crystal & symmetry & system & functional & bulk modulus [GPa] \\
\hline
Heusler Co2TiAl & Fm-3m & - & r²SCAN & 173 \\
BaIr2Ge2 & #139 & - & r²SCAN & 78 \\
ScFeRhGe & #216 & no spin & r²SCAN & 185 \\
Mg3SiTe & #129 & - & r²SCAN+rVV10 & 28 \\
LuOs2B2 & #70 & - & r²SCAN & 215 \\
Hf6Al2O & #139 & - & r²SCAN & 132 \\
NaIr2Si2 & I4/mmm & no spin & r²SCAN & 142 \\
samarium mononitride (SmN) & #225 & - & PBE & 147 \\
Os3Ir2Cu3 & #187 & - & r²SCAN & 279 \\
EuMg2Bi2 & #164 & - & PBE & 34 \\
V5C2N3 & #139 & no spin & r²SCAN & 321 \\
LaIr2Be2 & I4/mmm & - & r²SCAN & 100 \\